First-principles data

With SCAN, we obtain for RuLuNaH$_{6}$ in F-43m a computed lowest direct band-gap energy E$_{dir}$ of 3.222 eV.